Simulation summary

HISS gives a potassium substitutional on gallium in β-Ga2O3 (gallium site having 6 oxygen neighbours, mean distance 2.00 Å, excess of spin-up over spin-down worth 0 μB at charge 0 and 1 μB at charge -1) (remark: a lower electronic state was found; one charge is never the lowest (negative U); one vibration describes it poorly; such values missed their lab check) a Huang–Rhys factor in charge state 0, starting from the geometry of charge state -1 of 42, an accepting-mode phonon energy ħΩ for charge state 0, along the 0/-1 configuration coordinate of 85 meV and an accepting-mode phonon energy ħΩ for charge state -1, along the 0/-1 configuration coordinate of 37 meV.
HISS predicts that a carbon substitutional on oxygen in monoclinic ZrO2 (O site, CN = 3 (Zr), d_avg = 2.09 Å, M = 1 μB (q = +5), 0 μB (q = +4), metastable at q = +5) (remark: it has rearranged away from the named sites; one charge is never the lowest (negative U); one vibration describes it poorly; such values missed their lab check) has a Huang–Rhys factor in charge state +5, starting from the geometry of charge state +4 of 28, an accepting-mode phonon energy ħΩ for charge state +5, along the +5/+4 configuration coordinate of 85 meV, a Huang–Rhys factor in charge state +4, starting from the geometry of charge state +5 of 38, an accepting-mode phonon energy ħΩ for charge state +4, along the +5/+4 configuration coordinate of 45 meV and a FWHM at 0 K of the luminescence from electron capture by a centre of charge +5 of 0.47 eV.
r2SCAN predicts that a fluorine substitutional on oxygen complexed with a hafnium substitutional on silicon in low quartz (SiO2) (net spin moment: 0 μB for charge +1, 1 μB for charge 0, metastable defect configuration for charge +1) (remark: it has rearranged away from the named sites; one charge is never the lowest (negative U); one vibration describes it poorly; from an extrapolated curve; such values missed their lab check) has a Huang–Rhys factor in charge state 0, starting from the geometry of charge state +1 of 110.
HSE06 predicts that a native oxygen interstitial in cubic Y2O3 (net spin moment: 0 μB for charge 0, 1 μB for charge -1, metastable defect configuration for charge 0) (remark: a lower electronic state was found; one charge is never the lowest (negative U); one vibration describes it poorly; such values missed their lab check) has a Huang–Rhys factor in charge state 0, starting from the geometry of charge state -1 of 62, an accepting-mode phonon energy ħΩ for charge state 0, along the 0/-1 configuration coordinate of 44 meV and an accepting-mode phonon energy ħΩ for charge state -1, along the 0/-1 configuration coordinate of 32 meV.
HSE06 gives a calcium substitutional on gallium complexed with a phosphorus substitutional on nitrogen in wurtzite GaN (space group P63mc, #186) (net spin moment: 0 μB for charge +1, 1 μB for charge 0, metastable defect configuration for charge +1) (remark: it has rearranged away from the named sites; one vibration describes it poorly; from an extrapolated curve; such values missed their lab check) a Huang–Rhys factor in charge state +1, starting from the geometry of charge state 0 of 34.
HISS gives a magnesium substitutional on silicon complexed with fluorine at an interstitial site in 4H-SiC (h configuration on the Si sublattice, M(q = -1) = 0 μ_B, M(q = -2) = 1 μ_B, with the q = -1 state metastable) (remark: a lower electronic state was found; one charge is never the lowest (negative U); one vibration describes it poorly; from an extrapolated curve; such values missed their lab check) a Huang–Rhys factor in charge state -2, starting from the geometry of charge state -1 of 120.
r2SCAN predicts that a native gallium interstitial in zinc-blende GaP (space group F-43m, #216) (spin-polarized, total moment 0 μB at charge state +1 and 1 μB at charge state 0) (remark: one charge is never the lowest (negative U); one vibration describes it poorly; such values missed their lab check) has a Huang–Rhys factor in charge state +1, starting from the geometry of charge state 0 of 53, an accepting-mode phonon energy ħΩ for charge state +1, along the +1/0 configuration coordinate of 18 meV, an accepting-mode phonon energy ħΩ for charge state 0, along the +1/0 configuration coordinate of 11 meV and an emission bandwidth at 0 K for hole capture by a center of charge 0 of 0.12 eV.
DD-r2SCAN predicts that a zinc substitutional on aluminum complexed with hydrogen at an interstitial site in corundum (Al2O3) (net spin moment: 0 μB for charge 0, 1 μB for charge -1, metastable defect configuration for charge -1) (remark: one charge is never the lowest (negative U); one vibration describes it poorly; from an extrapolated curve; such values missed their lab check) has a Huang–Rhys factor in charge state -1, starting from the geometry of charge state 0 of 75.
HSE06 gives a tellurium vacancy defect in Te1 Zn1 (space group F-43m, #216) (spin-polarized, total moment 0 μB at charge state +2 and 1 μB at charge state +1) (remark: one charge is never the lowest (negative U); one vibration describes it poorly; such values missed their lab check) a Huang–Rhys factor in charge state +2, starting from the geometry of charge state +1 of 100, an accepting-mode phonon energy ħΩ for charge state +2, along the +2/+1 configuration coordinate of 9 meV, a Huang–Rhys factor in charge state +1, starting from the geometry of charge state +2 of 60, an accepting-mode phonon energy ħΩ for charge state +1, along the +2/+1 configuration coordinate of 10 meV and an emission bandwidth at 0 K for hole capture by a center of charge +1 of 0.24 eV.
HISS predicts that a gallium substitutional on indium complexed with an indium vacancy defect in c-In2O3 (at In sites with 6 O neighbors (average 2.19 Å) and 6 O neighbors (average 2.19 Å), spin moment 0 μB in the -1 charge state and 1 μB in the -2 charge state, with the -1 charge state in a metastable structure) (remark: a lower electronic state was found; one charge is never the lowest (negative U); one vibration describes it poorly; such values missed their lab check) has a Huang–Rhys factor in charge state -1, starting from the geometry of charge state -2 of 62, an accepting-mode phonon energy ħΩ for charge state -1, along the -1/-2 configuration coordinate of 59 meV and an accepting-mode phonon energy ħΩ for charge state -2, along the -1/-2 configuration coordinate of 30 meV.
HISS gives substitutional arsenic complexed with substitutional tellurium in c-Si (spin-polarized, total moment 1 μB at charge state +2 and 0 μB at charge state +1) (remark: it has rearranged away from the named sites; the pair isn't bound at some charges; one vibration describes it poorly; such values missed their lab check) a Huang–Rhys factor in charge state +2, starting from the geometry of charge state +1 of 36, an accepting-mode phonon energy ħΩ for charge state +2, along the +2/+1 configuration coordinate of 13 meV, a Huang–Rhys factor in charge state +1, starting from the geometry of charge state +2 of 22, an accepting-mode phonon energy ħΩ for charge state +1, along the +2/+1 configuration coordinate of 13 meV and a FWHM at 0 K of the luminescence from electron capture by a centre of charge +2 of 0.08 eV.
HISS gives substitutional boron complexed with hydrogen at an interstitial site in cubic diamond (C) (spin-polarized, total moment 0 μB at charge state 0 and 1 μB at charge state -1) (remark: the pair isn't bound at some charges; one vibration describes it poorly; such values missed their lab check) a Huang–Rhys factor in charge state 0, starting from the geometry of charge state -1 of 9.6, an accepting-mode phonon energy ħΩ for charge state 0, along the 0/-1 configuration coordinate of 177 meV and an accepting-mode phonon energy ħΩ for charge state -1, along the 0/-1 configuration coordinate of 142 meV.
r2SCAN gives Sn on La's site in hexagonal La2O3 (space group P-3m1) (net spin 0 μB at charge +1 and 1 μB at charge 0, in a metastable form at charge 0) (remark: one charge is never the lowest (negative U); one vibration describes it poorly; from an extrapolated curve; such values missed their lab check) a Huang–Rhys factor in charge state 0, starting from the geometry of charge state +1 of 76.
HISS gives a phosphorus substitutional on silicon in zircon (ZrSiO4) (net spin moment: 1 μB for charge 0, 0 μB for charge -1, metastable defect configuration for charge 0) (remark: one charge is never the lowest (negative U); it has rearranged away from the named sites; a lower electronic state was found; one vibration describes it poorly; such values missed their lab check) a Huang–Rhys factor in charge state 0, starting from the geometry of charge state -1 of 40, an accepting-mode phonon energy ħΩ for charge state 0, along the 0/-1 configuration coordinate of 75 meV, a Huang–Rhys factor in charge state -1, starting from the geometry of charge state 0 of 42, an accepting-mode phonon energy ħΩ for charge state -1, along the 0/-1 configuration coordinate of 55 meV and an emission bandwidth at 0 K for hole capture by a center of charge -1 of 0.58 eV.
r2SCAN gives a tantalum substitutional on hafnium complexed with hydrogen at an interstitial site in baddeleyite-type HfO2 (net spin moment: 1 μB for charge +1, 0 μB for charge 0, metastable defect configuration for charge +1) (remark: one charge is never the lowest (negative U); one vibration describes it poorly; from an extrapolated curve; such values missed their lab check) a Huang–Rhys factor in charge state 0, starting from the geometry of charge state +1 of 48.
HISS gives interstitial As in zinc-blende GaAs (space group F-43m) (net spin 0 μB at charge +1 and 1 μB at charge 0, in a metastable form at charge 0) (remark: one vibration describes it poorly; such values missed their lab check) a Huang–Rhys factor in charge state +1, starting from the geometry of charge state 0 of 64, an accepting-mode phonon energy ħΩ for charge state +1, along the +1/0 configuration coordinate of 14 meV, an accepting-mode phonon energy ħΩ for charge state 0, along the +1/0 configuration coordinate of 14 meV and an emission bandwidth at 0 K for hole capture by a center of charge 0 of 0.07 eV.
HSE06 predicts that a vacancy of O next to a vacancy of Zr in HfZrO4 (space group Pc) (on the O site with 2 Hf + 2 Zr neighbours at a mean 2.19 Å, net spin 0 μB at charge +2 and 1 μB at charge +1, in a metastable form at charge +1) (remark: a lower electronic state was found; one vibration describes it poorly; such values missed their lab check) has a Huang–Rhys factor in charge state +2, starting from the geometry of charge state +1 of 31, an accepting-mode phonon energy ħΩ for charge state +2, along the +2/+1 configuration coordinate of 80 meV and an accepting-mode phonon energy ħΩ for charge state +1, along the +2/+1 configuration coordinate of 32 meV.
HISS gives a carbon substitutional on silicon in beta-Si3N4 (space group P63/m, #176) (spin-polarized, total moment 0 μB at charge state -2 and 1 μB at charge state -3) (remark: one charge is never the lowest (negative U); one vibration describes it poorly; such values missed their lab check) a Huang–Rhys factor in charge state -2, starting from the geometry of charge state -3 of 30, an accepting-mode phonon energy ħΩ for charge state -2, along the -2/-3 configuration coordinate of 63 meV, an accepting-mode phonon energy ħΩ for charge state -3, along the -2/-3 configuration coordinate of 57 meV and an emission bandwidth at 0 K for hole capture by a center of charge -3 of 0.41 eV.